When a Si atom (in Cl5Si2; bonded to 2 Cl and Si, and to As of the surface) of reacted Si2Cl6 (split into Cl5Si2 (on As) and Cl (on Ga)) on clean In₀.₅Ga₀.₅As(110) (coverage 0.69 per nm²) is calculated with r²SCAN+rVV10 (remark: the alloy is an ordered stand-in; other products may be lower), the minimum bond distance r_min(Si–Cl) is 2.04 Å, the longest Si–Cl bond length is 2.08 Å, the Si–Si bond length is 2.37 Å, the Si(adsorbate)-As(surface) bond distance is 2.30 Å and the height relative to the topmost heavy atom of the surface before adsorption is 1.6 Å.